Simulation summary

Nb3WS8 [R3m] | r2SCAN | mean density of states in a window of roughly ±0.4 eV centred on E$_F$: 0.528 states/eV per atom